formula	system	functional	remark	result
hafnon (hafnium silicate)	molybdenum substitutional on hafnium	DD-RSH-CAM	-	r$_{min}$(Mo–O), charge state q = +2 1.96 Å; Mo off-site displacement, q = +2 0.00 Å; r$_{min}$(Mo–O), charge state q = +1 2.06 Å; Mo off-site displacement, q = +1 0.00 Å; r$_{min}$(Mo–O), charge state q = 0 2.04 Å; Mo off-site displacement, q = 0 0.19 Å
otherwise H-covered Si(001)-2×1	band of the antisymmetric Si-H stretch of SiH3 bonded to Ge (2 modes per cell) at the reacting site after the step SiH3CH3(g) → SiH3* + CH3* (at the two atoms of one dimer (bare Ge and bare Ge)), 2.4 nm² cell	DFT (PBEsol)	the product may have lower forms	average interatomic distance in the bonds that stretch 1.499 Å
N2O adsorbed on bare Ta(110)	coverage 0.81 per nm², reacted: split into N2 (on Ta) and O (on Ta), 1 N-O bond opened	r2SCAN+rVV10	this method missed its lab check; other products may be lower	ΔE$_{ads}$, reactive, from the gas phase (exothermic < 0) -8.48 eV
amorphous oxide with a metal composition of In:Ga:Zn = 2:1:2	In atom (neighbours O at 2.10, 2.12, 2.17, 2.19 and 2.25 Å; nearest metal In at 3.24 Å; 2.22 Å from the defect) at an O vacancy (charge +1; the missing O was bonded to 2 In, 1 Ga and 1 Zn; nearest metals Zn at 1.9 Å, In at 2.2 Å, Ga at 2.4 Å, In at 2.6 Å and Zn at 3.1 Å)	DFT (r2SCAN)	not checked against measurements; a learned potential made the glass; it may ionize in a larger cell; this method's Ga and In couplings were 30 to 70% too small in two measured radicals; the isotropic part lacks core polarization; this form is never the stable one in HSE06	¹¹⁵In isotropic hyperfine coupling constant 557 MHz; smallest-magnitude eigenvalue of the In-115 hyperfine matrix 545 MHz; middle eigenvalue of the In-115 hyperfine matrix (ordered by magnitude) 547 MHz; ¹¹⁵In HFCC (largest-magnitude principal component) 579 MHz
rutile TiO2 with 1 B for Ti and 1 F for O in 8 formula units	lowest arrangement found, stress-free, space group P1, the ideal rutile cell's axes a ≤ b	DFT-LDA	not checked against measurements	a-axis length 4.537 Å; lattice parameter b 4.625 Å; cell parameter along the c axis 2.886 Å; formula-unit volume 30.28 Å3; max(abs(α − 90°), abs(β − 90°), abs(γ − 90°)) 0.5 °
aqueous-phase reaction SiH$_2$(OH)-Si(SiH$_3$)(GeH$_3$)$_2$ + OH⁻ (Si–Si cleavage, SiGe cluster model)	reactants plus 3 explicit H2O, etchant conc. 1 M, direct non-adduct route	ωB97M-V/C-PCM//B3LYP-D4	this method missed its lab check; the change with temperature is unreliable	log10 of the per-bond transition state theory rate in s⁻¹ at 80 °C in 1 M etchant 3.3
interstitial Cu in fluorinated silica glass (SiOF) containing 7% F	charge state q = 0, lowest-energy site per supercell, averaged over supercells	DFT (r2SCAN)	the glass is a bond-switching model	atoms-in-molecules (AIM) charge on Cu 0.11 e; total spin magnetic moment 1 μ_B
the gas-phase reaction Te(NEtMe)2 → Te(NHMe)(NEtMe) + C2H4	-	PBE0-D3(BJ)	not checked against measurements	ΔH(298 K) of reaction 93.5 kJ mol⁻¹; reaction entropy at a temperature of 298 K and a pressure of 1 bar 175 J/(mol K)
dissociation of BHBr$_2$ into BBr$_2$ and H in the gas phase	-	ωB97M-V//ωB97X-D3(BJ)	not checked against measurements	bond cleavage energy at 0 K 4.46 eV
gas-phase reaction Cu(nacnac)(C2Me2) → Cu(nacnac) + butyne	C2Me2: 2-butyne, butyne: 2-butyne, nacnac: N,N'-dimethyl-2,4-pentanediiminato	CCSD(T)//PBE0-D3(BJ)	-	bond strength as the dissociation enthalpy at T = 298 K 123.5 kJ mol⁻¹
fragmentation of surface-bound SiHN(C(CH$_3$)(NCH$_3$))(CH$_3$) into SiH and N,N'-dimethylacetamidinate (Me-amd) adsorbates on MnP-type RhSi(011) with silicon termination (lattice constants b < a < c)	Me-amd: N,N'-dimethylacetamidinate	rev-vdW-DF2	this method missed its lab check; the saddle has no imaginary mode on a rigid slab	activation energy (E$_a$) relative to the adsorbed reactant state 0.72 eV
amorphous oxide with a metal composition of In:Ga:Zn = 3:1:1	O atom (bonded to 2 In and 1 Ga; 3.00 Å from the defect) at an O vacancy (charge +2; the missing O was bonded to 3 In; nearest metals In at 2.6 Å, In at 2.6 Å, In at 2.7 Å, In at 3.1 Å and In at 3.5 Å)	DFT (r2SCAN)	not checked against measurements; a learned potential made the glass; without the cell's charged background, about 0.2 eV higher per unit of positive charge; with the core hole its sign may differ	O 1s binding energy shift in the initial-state approximation, relative to the O mean in the pristine film 0.41 eV; initial-state chemical shift of the O 1s XPS binding energy from the same atom's defect-free value 0.12 eV
gas-phase electron-impact dissociative ionization CHF$_2$O + e⁻ → H⁺ + COF$_2$ + 2e⁻	parent molecule: difluoromethoxy radical	ωB97M-V//ωB97X-D3(BJ)	not checked against measurements	thermodynamic threshold energy at 0 K 13.66 eV
low-density amorphous InGaZnO$_4$ (5.53 g/cm³)	Ga atom (bonded to 4 O; 3.74 Å from the defect) at interstitial H (charge -1; as a hydroxyl; nearest metals In at 2.6 Å, In at 2.7 Å, In at 2.9 Å, Ga at 3.1 Å and In at 3.3 Å)	LAK on r2SCAN geometries	such values missed their lab check; a learned potential made the glass; metals trap two of the electrons, and in HSE06 such forms are almost never as stable as charge +1	C_Q (e²qQ/h) of ⁷¹Ga -23.0 MHz
the gas-phase dissociation C2F5CH=CH2⁻ (much stretched) → CH2CHCF2CF2⁻ (as loosely held pieces) + F	parent molecule: 3,3,4,4,4-pentafluoro-1-butene	ωB97M-V//ωB97X-D3(BJ)	not checked against measurements; the ion is at best metastable; a dipole-bound anion wouldn't show in this basis	0 K dissociation energy 3.40 eV
wurtzite AlN with Zn on 8.33% of the cation sites and Si on 8.33% of the cation sites	(0001) film at -1% biaxial strain, one quasi-random Al40Zn4Si4N48 cell	DFT-LDA	the same calculation in r2SCAN+rVV10 missed its lab check	ε$_∞$ perpendicular to c 4.58; ion-clamped dielectric constant parallel to c 4.85